Formula; System; Theory; Remark; Result
a Si dangling bond (backed by two O and one Si) near the interface of SiO2 on Si(111); 1.4 Å into the amorphous SiO2 from interface 1, total charge 0, reaction: Si• + NH3 → Si-NH2 + H; RPBE; "one path at one site in one model; the released atom ends up bonded, not free; an end point may not be fully relaxed; more than one step, with one saddle converged; not checked against measurements"; forward reaction barrier 0.02 eV
V_N near the interfaces of Si3N4 on polar-terminated Al0.25Ga0.75N; 1.2 Å into the amorphous Si3N4 from interface 1, the metal face, (0001), of Al0.25Ga0.75N against Si3N4, total charge +1, reaction: the N vacancy + H2 → 2 H on its cations; HSE; "one path at one site in one model; not checked against measurements"; "forward reaction barrier 0.50 eV; E_a,rev 2.31 eV; total-energy change from initial to final state -1.81 eV"
silicon dangling bond back-bonded to three nitrogen atoms near the interface of Si3N4 on polar GaN faces; 1.0 Å into the amorphous Si3N4 from interface 2, the N face, (000-1), of GaN against Si3N4, total charge 0, reaction: Si-H + H2O → Si-OH + H2; r2SCAN+rVV10; "one path at one site in one model; not checked against measurements"; "forward reaction barrier 1.82 eV; E_a,rev 1.49 eV; total-energy change from initial to final state 0.33 eV"
non-defective Zn–O linkage near the a-SiO2/a-InGaZnO4 heterointerface (model 2); 0.1 Å into the amorphous SiO2 from interface 1, total charge 0, reaction: Zn-O + HF → Zn-F + H-O; RPBE; "one path at one site in one model; may include a change elsewhere in the stack; not checked against measurements"; "forward reaction barrier 0.44 eV; E_a,rev 0.95 eV; total-energy change from initial to final state -0.51 eV"
a-Al2O3/a-InGa3Zn2O8 interface with a nearby oxygen vacancy; 6.7 Å into the amorphous InGa3Zn2O8 from interface 2, total charge +2, reaction: H in the O vacancy + H on a nearby anion → the vacancy + H2; r²SCAN; "one path at one site in one model; the reactants have a lower arrangement; not checked against measurements"; "forward reaction barrier 1.16 eV; total-energy change from initial to final state 1.04 eV"
unsaturated bond on a Ge atom bonded to three other Ge atoms, close to the interface of GeO2 on Ge(001), model 2; 0.2 Å into the Ge from interface 2, total charge 0, reaction: Ge• + H2 → Ge-H + H; r²SCAN; "one path at one site in one model; the released atom ends up bonded, not free; not checked against measurements"; "forward reaction barrier 1.42 eV; E_a,rev 1.27 eV; total-energy change from initial to final state 0.15 eV"
ordinary Ga–O bond in the vicinity of the interface of amorphous Al2O3 on amorphous InGaZnO4; 2.3 Å into the amorphous InGaZnO4 from interface 1, total charge 0, reaction: among the atoms of Ga-O + H2, a step that breaks Ga-O, In-O, In-O, In-O, Zn-O, Zn-O, Zn-O, O-Al and H-H and forms In-O, In-O, Zn-O, Zn-H, Zn-O, O-H and O-Al; r²SCAN; "one path at one site in one model; a more direct path may be much lower; may include a change elsewhere in the stack; not checked against measurements"; "forward reaction barrier 1.01 eV; E_a,rev 0.33 eV"
Si(110) topped by SiO2 and then HfO2; Si dangling bond (backed by three Si, a centre of the Pb family) near the interface, 0.7 Å into the Si from interface 1, the upper (110) face of Si against SiO2, total charge 0, reaction: Si• + H2 → Si-H + H; HSE; "one path at one site in one model; an end point may not be fully relaxed; this method missed its lab check"; "forward reaction barrier 1.01 eV; E_a,rev 0.06 eV; total-energy change from initial to final state 0.94 eV"
SiO2 on Si0.75Ge0.25(001) strained to Si; Si dangling bond (backed by two Si and one Ge, a model of the Pb1 centre) near the interface, 1.0 Å into the Si0.75Ge0.25 from interface 1, total charge 0, reaction: Si-H → bare Si + H in a nearby bond; r²SCAN; "one path at one site in one model; the same calculation in HSE06 missed its lab check"; "forward reaction barrier 2.59 eV; E_a,rev 0.62 eV; total-energy change from initial to final state 1.98 eV"
dangling bond on a Ga atom back-bonded to two As and one O, near the interface between Al2O3 and In0.5Ga0.5As(001) terminated by cations; 0.5 Å into the In0.5Ga0.5As from interface 2, the lower cation-terminated (001) face of In0.5Ga0.5As against Al2O3, total charge 0, reaction: Ga-H + H2O → Ga-OH + H2; r²SCAN; "one path at one site in one model; an end point may not be fully relaxed; more than one step, with one saddle converged; not checked against measurements"; forward reaction barrier 0.79 eV
C dangling bond (backed by three Si, a C adatom on the hollow site) near the interface of SiO2 on the polar faces of 4H-SiC (model 4); 0.5 Å into the amorphous SiO2 from interface 1, the Si face, (0001), of 4H-SiC against SiO2, total charge 0, reaction: C• + H2 → C-H + H; RPBE; "one path at one site in one model; the released atom ends up bonded, not free; the same calculation in HSE06 missed its lab check"; "forward reaction barrier 0.39 eV; E_a,rev 2.39 eV; total-energy change from initial to final state -2.00 eV"
S vacancy near the interface of amorphous Al2O3 on one-layer MoS2; 1.5 Å into the monolayer MoS2 from interface 1, total charge +1, reaction: H in the S vacancy → the vacancy + H on a nearby anion; HSE06+D3(BJ); "one path at one site in one model; an end point may not be fully relaxed; not checked against measurements"; forward reaction barrier 1.81 eV